Simulation summary

[r²SCAN+SOC] V3Ga2N (P4132), C substituting for N, 1 in 4: ΔE_sub = 1.20 eV
[LDA] orthorhombic La₅Ge₂Te (Fmmm), bismuth-on-germanium substitution (BiGe) (site 2 of 2), 1/8 substitution (remark: doubtful: it includes the strain energy of another functional's geometry): ΔE_sub = -0.02 eV
[MACE-MPA-0 (machine-learned potential)] trigonal Ti₂W₄CN₅ (P3m1), boron-on-carbon substitution (BC), 1/4 substitution: ΔE_sub = 1.01 eV
[PET-OMat-S (machine-learned potential)] monoclinic Ru₃CoAgAl₅ (Cm), nickel-on-ruthenium substitution (NiRu) (next to 1 Ag, 7 Al, 2 Co and 4 Ru), 1/9 substitution: ΔE_sub = 0.42 eV
[MACE-MPA-0 (machine-learned potential)] tetragonal Ag₃Al₅ (P4mm), lead-on-aluminum substitution (PbAl) (site 5 of 5), 1/20 substitution: ΔE_sub = 1.22 eV
[r2SCAN] triclinic Pt₆Cu₅ (P1), zinc-on-copper substitution (ZnCu) (site 4 of 5), 1/15 substitution: ΔE_sub = -0.83 eV
[r2SCAN] Sr2LaInTe4 (P2/m), I substituting for Te (next to 2 In, 1 La and 3 Sr), 1 in 16: ΔE_sub = 0.07 eV
[r²SCAN+SOC] trigonal Ba₇Al₁₃ (P3̄m1), indium-on-aluminum substitution (InAl) (11-fold site), 1/26 substitution (remark: doubtful: it includes the strain energy of another functional's geometry): ΔE_sub = -0.34 eV
[PBEsol] MgTiIrPt (I-4m2), Co substituting for Pt, 1 in 8: ΔE_sub = 1.35 eV
[r²SCAN+SOC] tetragonal Mg₂WRh₃ (P4/mmm), zinc-on-magnesium substitution (ZnMg), 1/8 substitution: ΔE_sub = -0.05 eV
[HSE06] orthorhombic InTeS (Cmcm), phosphorus-on-tellurium substitution (PTe), 1/12 substitution: ΔE_sub = 0.37 eV
[MS-PBEl] rhombohedral Sc₂ZnO₄ (R3m), fluorine-on-oxygen substitution (FO) (site 2 of 4), 1/16 substitution (remark: doubtful: it includes the strain energy of another functional's geometry): ΔE_sub = 1.80 eV
[TM] rhombohedral Al₄Zr₂C₅ (R3̄m), boron-on-carbon substitution (BC) (next to 5 Al), 1/15 substitution (remark: doubtful: it includes the strain energy of another functional's geometry): ΔE_sub = 2.28 eV
[r2SCAN] Nb4O5 (P42/nmc), La substituting for Nb, 1 in 16: ΔE_sub = 0.30 eV
[r2SCAN] rhombohedral Pb₃SnSe₂Te₂ (R3m), iodine-on-tellurium substitution (ITe) (next to 6 Pb), 1/8 substitution: ΔE_sub = 0.26 eV
[GAM] Ta3PbS6 (P63/mcm), Sb substituting for Ta (site 1 of 2), 1 in 12: ΔE_sub = 4.02 eV
[LDA] antifluorite Mg₂C, tungsten-on-magnesium substitution (WMg), 1/32 substitution (remark: doubtful: it includes the strain energy of another functional's geometry): ΔE_sub = 3.18 eV
[PET-OMAD-S (machine-learned potential)] orthorhombic Mg₂NiGa₈ (Cmmm), aluminum-on-gallium substitution (AlGa) (site 2 of 3), 1/24 substitution: ΔE_sub = 0.09 eV
[MACE-MPA-0 (machine-learned potential)] orthorhombic Ti₄NiC₂ (Cmcm), aluminum-on-nickel substitution (AlNi), 1/6 substitution: ΔE_sub = 0.25 eV
[r2SCAN] KCdCl3 (Imma), Ga substituting for Cd, 1 in 6 (remark: doubtful: it includes the strain energy of another functional's geometry): ΔE_sub = 1.35 eV
[MS0] tetragonal scheelite BiVO₄ (I4₁/a), zirconium-on-vanadium substitution (Zr_V), 1/4 substitution (remark: doubtful: it includes the strain energy of another functional's geometry): ΔE_sub = -0.87 eV
[r2SCAN] trigonal KInBr₃ (P3̄), thallium-on-indium substitution (TlIn) (site 2 of 2), 1/8 substitution: ΔE_sub = 0.91 eV
[r2SCAN] tetragonal In₅Ga₂Sb₇ (I4̄m2), sulfur-on-antimony substitution (SSb) (site 3 of 4), 1/14 substitution: ΔE_sub = -0.09 eV
[PBEsol] rhombohedral InGaZnO₄ (R3m), magnesium-on-gallium substitution (MgGa), 1/4 substitution: ΔE_sub = 0.12 eV
[r2SCAN] trigonal LaCuIn (P31m), lead-on-indium substitution (PbIn), 1/9 substitution: ΔE_sub = 0.11 eV
[r2SCAN] Na2TaBiO6 (R3), Pb substituting for Na (site 2 of 2), 1 in 8: ΔE_sub = 1.46 eV
[HSE06] rhombohedral Rb₂FeSe₂O₆ (R3̄m), indium-on-iron substitution (InFe), 1/4 substitution (remark: doubtful: it includes the strain energy of another functional's geometry): ΔE_sub = 2.74 eV
[r²SCAN+D3(BJ)-ATM+SOC] orthorhombic Sr₂Ir₄InGe₃ (C222), arsenic-on-germanium substitution (AsGe) (4-fold site), 1/9 substitution: ΔE_sub = 0.07 eV
[PET-OMat-S (machine-learned potential)] tetragonal BeAg₂GeSe₄ (I4̄), chlorine-on-selenium substitution (ClSe), 1/16 substitution: ΔE_sub = -0.42 eV
[PBEsol] tetragonal In₃S₄ (I4₁/amd), platinum-on-indium substitution (PtIn) (4-fold site), 1/12 substitution: ΔE_sub = -0.10 eV
[SOGGA] monoclinic La₃Ag₄Sn₂Ge₂ (C2/m), aluminum-on-tin substitution (AlSn), 1/6 substitution: ΔE_sub = 0.75 eV
[r²SCAN+SOC] hexagonal MgPd₃Au₃ (P6₃/m), silver-on-palladium substitution (AgPd), 1/12 substitution (remark: doubtful: it includes the strain energy of another functional's geometry): ΔE_sub = 0.30 eV